Calculated properties

With DFT-r2SCAN, we obtain for SrBaZr2O6 in #123 a heat of formation of -3.62 eV/atom.
With PBEsol+DMFT, we obtain for Rh2Pt7 in #69 a largest lasting magnetic moment of any d shell in the paramagnetic regime of 0.285 μB, a max. d-shell μ_inst of 1.309 μB and a quasiparticle mass enhancement factor m*/m_b of 1.106.
Calculations on sodium hydrogen selenide in #129 with r²SCAN+D3(BJ) yield an atomic volume of 20.7 Å^3/atom.
Calculations on RbBaP in #216 with BLYP (remark: without LO-TO splitting) yield an ω_max(Γ) of 151 1/cm.
With WC+SOC, we obtain for Ag2BrI in P4/mmm (remark: doubtful: the gap is so narrow that the bands may be crossed or inverted) a computed electronic band gap of 0.12 eV.
Calculations on Ta5Nb3Mn4In4 in #107 with rSCAN yield an average DOS within approximately ±0.4 eV of the Fermi level of 0.643 states/eV per atom.
With DFT-r2SCAN, we obtain for Cd2Zn3Ga3 in #155 a heat of formation of 0.15 eV/atom.
Calculations on Ba2SrRuO6 in R-3 with DFT-PBEsol yield an average DOS within approximately ±0.2 eV of the Fermi level of 0.554 states/eV per atom, a spin polarisation near the Fermi level of 90.07 % and a largest atomic spin magnetic moment of 1.237 μB.
Calculations on YTaN2O in #99 (under 10 GPa pressure) with DFT-PBEsol yield a Debye temperature Θ_D from the average sound velocity of 417.6 K.
With DFT-PBEsol, we obtain for Li2ZnGeS4 in #31 an effective mass of electrons of 0.30 m_e.
Calculations on K2CdSnCl6 in R3 (on the lattice of K2CdSnBr6) with DFT-HSE06 yield a computed direct band gap of 3.561 eV and a hole effective mass m_h* harmonically averaged over directions of 2.583 m_e.
With DFT-HSE06, we obtain for Na2SrMnP2O8 in #164 (constrained to the Na2BaMnP2O8 lattice) a largest atomic spin magnetic moment of 4.623 μB.